First-principles data

Mo<sub>3</sub>S<sub>4</sub>Se<sub>4</sub>Ti (space group P3m1, #156) / SCAN+rVV10 / average DOS within approximately ±0.4 eV of the Fermi level: 0.125 states/eV per atom
Mg<sub>2</sub>Pd<sub>3</sub>Si (space group R-3m, #166), Pd<sub>Si</sub><sup>0</sup>, 24 atoms per supercell / hybrid DFT (HSE06) / average DOS within approximately ±0.4 eV of the Fermi level: 0.273 states/eV per atom
In<sub>3</sub>N<sub>2</sub>P (space group P3m1, #156), Cd<sub>In</sub> (site 3 of 6), site fraction 1/18 / optPBE-vdW / average DOS within approximately ±0.4 eV of the Fermi level: 0.104 states/eV per atom
HfTi5Zr2O2 (space group I4/mmm) / AM05 / average DOS within approximately ±0.4 eV of the Fermi level: 0.938 states/eV per atom
Ag<sub>2</sub>Al<sub>7</sub>Y<sub>3</sub> (space group C2/m, #12), Cd<sub>Al</sub> (6-fold site), site fraction 1/21 / DFT-PBEsol / average DOS within approximately ±0.4 eV of the Fermi level: 0.400 states/eV per atom
SnTi<sub>3</sub> (space group Pm-3m, #221), Na<sub>Sn</sub>, site fraction 1/8 / vdW-DF-C09 / average DOS within approximately ±0.4 eV of the Fermi level: 1.409 states/eV per atom
BaP<sub>2</sub>Pd<sub>8</sub> (space group C2/m, #12), Va<sub>Pd</sub><sup>0</sup> (site 3 of 4), 33 atoms per supercell / DFT (r2SCAN) / average DOS within approximately ±0.4 eV of the Fermi level: 0.404 states/eV per atom
CuPtSb (space group F-43m, #216), Va<sub>Cu</sub><sup>0</sup>, 24 atoms per supercell / vdW-DF-C09 / average DOS within approximately ±0.4 eV of the Fermi level: 0.500 states/eV per atom
AlCoIrTi (space group P4mm, #99), Ni<sub>Ir</sub>, site fraction 1/8 / vdW-DF2 / average DOS within approximately ±0.4 eV of the Fermi level: 0.746 states/eV per atom
MgS<sub>2</sub>Sc (space group R-3m, #166) / GAM / average DOS within approximately ±0.4 eV of the Fermi level: 0.472 states/eV per atom
HgMnTe<sub>2</sub> (space group R-3m, #166), In<sub>Hg</sub>, site fraction 1/7 / optB86b-vdW / average DOS within approximately ±0.4 eV of the Fermi level: 0.560 states/eV per atom / spin polarization around the Fermi energy: -4.06 % / net spin magnetization integrated over the cell: 23.06 μB / largest on-site spin moment: 3.271 μB
HfS<sub>3</sub>Te<sub>3</sub>Zr<sub>2</sub> (space group P1, #1), Cl<sub>S</sub> (next to 2 Hf and 1 Zr), site fraction 1/12 / rev-vdW-DF2 / average DOS within approximately ±0.4 eV of the Fermi level: 0.268 states/eV per atom
Al<sub>2</sub>Co<sub>3</sub>Hf (space group P-3m1, #164), Va<sub>Hf</sub><sup>0</sup>, 36 atoms per supercell / hybrid DFT (HSE06) / average DOS within approximately ±0.4 eV of the Fermi level: 0.340 states/eV per atom / spin polarization around the Fermi energy: -3.54 % / net spin magnetization integrated over the cell: 16.74 μB / largest on-site spin moment: 1.929 μB
ordered Ge<sub>3.5</sub>Si<sub>1.5</sub>C<sub>2</sub> (space group Cm, #8), Va<sub>Ge</sub><sup>0</sup> (site 5 of 7), 42 atoms per supercell / DFT (LDA) / average DOS within approximately ±0.4 eV of the Fermi level: 0.175 states/eV per atom
Mg<sub>4</sub>Zr<sub>5</sub> (space group I4/mmm, #139), Va<sub>Zr</sub><sup>0</sup> (next to 6 Mg and 6 Zr), 27 atoms per supercell / SCAN+rVV10 (remark: doubtful: the average over energy may be far from the value at the Fermi level itself, and can even change the other way) / average DOS within approximately ±0.4 eV of the Fermi level: 0.981 states/eV per atom
B<sub>3</sub>InP<sub>4</sub> (space group P-4m2, #115), Se<sub>P</sub> (next to 4 B), dopant: Se, 25% / DFT-PBEsol / average DOS within approximately ±0.4 eV of the Fermi level: 0.305 states/eV per atom
uranium oxysulphide (space group P4/nmm, #129) / PBEsol+SOC (remark: doubtful) / average DOS within approximately ±0.4 eV of the Fermi level: 1.626 states/eV per atom
Ag<sub>3</sub>Al<sub>5</sub> (space group P3m1, #156), Zn<sub>Ag</sub> (site 2 of 6), dopant: Zn, 5.56% / DFT-PBEsol / average DOS within approximately ±0.4 eV of the Fermi level: 0.356 states/eV per atom
Ca<sub>3</sub>Cu<sub>7</sub>Ga<sub>2</sub> (space group C2/m, #12), Va<sub>Cu</sub><sup>0</sup> (7-fold site), 36 atoms per supercell / DFT (r2SCAN) / average DOS within approximately ±0.4 eV of the Fermi level: 0.446 states/eV per atom
Ir2CuO6 (space group P42/mnm), S substituting for O (site 1 of 2), 1 in 24 / DFT-PBEsol / average DOS within approximately ±0.4 eV of the Fermi level: 0.658 states/eV per atom
BaIn<sub>2</sub>IrPd (space group P4/nmm, #129) / r2SCAN+rVV10 / average DOS within approximately ±0.4 eV of the Fermi level: 0.523 states/eV per atom
AlCuPtRh (space group F-43m, #216), Ir<sub>Pt</sub>, site fraction 1/8 / DFT (r2SCAN) / average DOS within approximately ±0.4 eV of the Fermi level: 0.484 states/eV per atom
Ca<sub>5</sub>Ga<sub>2</sub>Mg (space group Fmmm, #69), Va<sub>Mg</sub><sup>0</sup>, 32 atoms per supercell / MS-B86bl / average DOS within approximately ±0.4 eV of the Fermi level: 0.846 states/eV per atom
AgAuCo<sub>2</sub>Sn<sub>4</sub> (space group P2/m, #10), Va<sub>Ag</sub><sup>0</sup>, 32 atoms per supercell / DFT (LDA) / average DOS within approximately ±0.4 eV of the Fermi level: 0.717 states/eV per atom